Computed values

DFT-r2SCAN run on amorphous InGaZnO4, O atom (bonded to 1 In and 3 Ga; to 1 In and 2 Ga without the defect; 3.63 Å from the defect) at an O vacancy (charge +2; the missing O was bonded to 1 In, 1 Ga and 2 Zn; nearest metals Zn at 2.2 Å, Zn at 2.4 Å, In at 2.4 Å, Ga at 3.0 Å and In at 3.6 Å) (remark: not checked against measurements; a learned potential made the glass; includes a lasting rearrangement of the glass; without the cell's charged background, about 0.2 eV higher per unit of positive charge; with the core hole its sign may differ) finished: O 1s BE shift (initial state only) vs. mean O BE of the defect-free film = 0.01 eV, initial-state O 1s core-level binding energy shift relative to the same atom in the defect-free structure = 0.17 eV